Zn_Al near the a-Al2O3/a-InGaZn4O7 interface, at a depth of 5.2 Å in amorphous Al2O3 from interface 1, 4-fold coordinated by O | r²SCAN (remark: one site in one model; a metastable level in HSE06; the glass itself may hold the carrier; the same calculation in HSE06 missed its lab check) | E(0/-1) − EV, with EV of amorphous InGaZn4O7 0.15 eV
a-HfO2/a-InGaZn4O7 interface with a nearby oxygen vacancy, distance to interface 1 = 0.2 Å, in a-HfO2, nearest neighbors 2 × Hf, 1 × Zn | TASK (remark: one site in one model; one charge is only metastable; the defect moves or rebonds away from this site; includes a wider rearrangement of the stack; not converged with the cell's size; a lower structure may be missing; the same calculation in HSE06 missed its lab check) | E(+2/+1) − EV, with EV of amorphous InGaZn4O7 5.09 eV